First-principles data

silver subfluoride (Ag<sub>2</sub>F), (10-10) surface, 10.2-Å-thick slab | r²SCAN+D3(BJ) | DOS near E<sub>F</sub> (about ±0.2 eV) 0.088 states/eV per atom
W<sub>3</sub>Mo<sub>2</sub>(100) (space group C2/m), 19.2-Å-thick slab | rev-vdW-DF2 | DOS near E<sub>F</sub> (about ±0.2 eV) 0.669 states/eV per atom
TiNbSi<sub>4</sub>(110) (space group F222), 8.4-Å-thick slab | rev-vdW-DF2 | DOS near E<sub>F</sub> (about ±0.2 eV) 0.464 states/eV per atom
VNbAs<sub>2</sub>Br<sub>2</sub> (space group Cm) | PBE | DOS near E<sub>F</sub> (about ±0.2 eV) 0.664 states/eV per atom | spin polarization near the Fermi level -35.00 % | maximum atom-resolved spin moment 1.125 μ_B
TaNbW<sub>3</sub>(110) (space group I4mm), 9.1-Å-thick slab | PBE | DOS near E<sub>F</sub> (about ±0.2 eV) 0.778 states/eV per atom
Td-WTe<sub>2</sub>, 2D sheet, 2L | PBE | DOS near E<sub>F</sub> (about ±0.2 eV) 0.189 states/eV per atom
WN, (11-20) film, about 7 Å thick, with Cr for the outermost W | LDA | DOS near E<sub>F</sub> (about ±0.2 eV) 0.566 states/eV per atom | spin polarization near the Fermi level 38.65 % | maximum atom-resolved spin moment 2.173 μ_B
Ti3MoCN(010) surface (space group Imm2), 4.2 Å slab | PBEsol | DOS near E<sub>F</sub> (about ±0.2 eV) 0.816 states/eV per atom
PbSnSe<sub>2</sub>Te (space group R3m) | r²SCAN+rVV10 | DOS near E<sub>F</sub> (about ±0.2 eV) 0.268 states/eV per atom
PbSiCSn (space group Pmm2), sheet, 2 layers | rev-vdW-DF2 | DOS near E<sub>F</sub> (about ±0.2 eV) 0.274 states/eV per atom
Mg2Sn2As3 (space group R3m) | PBEsol | DOS near E<sub>F</sub> (about ±0.2 eV) 0.314 states/eV per atom
SrCd (space group Pm-3m) | r²SCAN+D3(BJ) | DOS near E<sub>F</sub> (about ±0.2 eV) 0.687 states/eV per atom | average Fermi velocity 6.313 10⁵ m/s
CrFeTe<sub>2</sub>(010) (space group Imm2), 11.4-Å-thick slab | AM05 | DOS near E<sub>F</sub> (about ±0.2 eV) 0.690 states/eV per atom | spin polarization near the Fermi level -16.97 % | maximum atom-resolved spin moment 4.137 μ_B
4H-Ag(0001), 4.7-Å-thick slab | LDA (remark: doubtful) | DOS near E<sub>F</sub> (about ±0.2 eV) 0.296 states/eV per atom
MoGeSi (space group I4mm), (100) surface, 4.9 Å film | PBE | DOS near E<sub>F</sub> (about ±0.2 eV) 0.559 states/eV per atom
CdAl<sub>5</sub>(001) (space group P2/m), 21.6-Å-thick slab | LDA | DOS near E<sub>F</sub> (about ±0.2 eV) 0.442 states/eV per atom
CoNi<sub>3</sub> (space group P6<sub>3</sub>/mmc) | LDA | DOS near E<sub>F</sub> (about ±0.2 eV) 1.561 states/eV per atom | spin polarization near the Fermi level -77.13 % | maximum atom-resolved spin moment 1.673 μ_B; vs experimental value: CoNi3 (Fm-3m): ordered moment 1.9 μB (for Co, neutron diffraction)
HfSi2 (space group Fddd), (100) surface, 5.0 Å film | PBEsol | DOS near E<sub>F</sub> (about ±0.2 eV) 0.442 states/eV per atom
HfN (space group P6<sub>3</sub>/mmc) | r2SCAN | DOS near E<sub>F</sub> (about ±0.2 eV) 0.252 states/eV per atom
FeCl<sub>2</sub> (space group R-3m) | LDA | DOS near E<sub>F</sub> (about ±0.2 eV) 0.839 states/eV per atom | average Fermi velocity 1.361 10⁵ m/s | spin polarization near the Fermi level -100 % | maximum atom-resolved spin moment 3.481 μ_B; vs experimental value: ordered moment 4.4 μB (hexagonal, for Fe, neutron diffraction)
Ti<sub>2</sub>Cu (space group I4/mmm) | PBEsol | DOS near E<sub>F</sub> (about ±0.2 eV) 0.602 states/eV per atom | average Fermi velocity 3.286 10⁵ m/s
B32 LiZn | r2SCAN | DOS near E<sub>F</sub> (about ±0.2 eV) 0.290 states/eV per atom | average Fermi velocity 10.67 10⁵ m/s
HfPtSi2 (space group Pmc21), (010) surface, 20.4 Å film | r2SCAN | DOS near E<sub>F</sub> (about ±0.2 eV) 0.495 states/eV per atom
Li<sub>2</sub>CaSi(110) (space group P4/mmm), 10.0-Å-thick slab | PBEsol+D3(BJ) (remark: doubtful) | DOS near E<sub>F</sub> (about ±0.2 eV) 0.844 states/eV per atom
hcp La (space group P63/mmc), (10-10) surface, 12.7 Å film | r2SCAN | DOS near E<sub>F</sub> (about ±0.2 eV) 1.734 states/eV per atom
Ru, (111) film, about 11 Å thick, with Au for the outermost Ru | PBEsol | DOS near E<sub>F</sub> (about ±0.2 eV) 0.791 states/eV per atom
Li<sub>2</sub>AuGa(110) (space group F-43m), 6.5-Å-thick slab | PBE+rVV10L | DOS near E<sub>F</sub> (about ±0.2 eV) 0.419 states/eV per atom
C14 ZrMn<sub>2</sub>(10-10), 4.2-Å-thick slab | r²SCAN+rVV10 | DOS near E<sub>F</sub> (about ±0.2 eV) 0.797 states/eV per atom | spin polarization near the Fermi level -24.89 % | maximum atom-resolved spin moment 3.547 μ_B
NiSi(001) (space group Pmmn), 4.7-Å-thick slab | PBEsol (remark: doubtful) | DOS near E<sub>F</sub> (about ±0.2 eV) 0.355 states/eV per atom
ThRhAl (space group P-62m) | r²SCAN+SOC | DOS near E<sub>F</sub> (about ±0.2 eV) 0.579 states/eV per atom
Pd<sub>2</sub>GeSi (space group P2<sub>1</sub>/m) | PBE | DOS near E<sub>F</sub> (about ±0.2 eV) 0.250 states/eV per atom
FePd(11-20) (space group R-3m), 8.0-Å-thick slab | PBE | DOS near E<sub>F</sub> (about ±0.2 eV) 0.827 states/eV per atom | spin polarization near the Fermi level -67.12 % | maximum atom-resolved spin moment 3.121 μ_B